Q: What does ωB97M-V//ωB97X-D3(BJ) give for the gas-phase dissociation Si(SiCl3)Cl2⁺ → Si(SiCl3)Cl + Cl⁺ (remark: not checked against measurements)?
A: The dissociation energy at 0 K is 8.88 eV.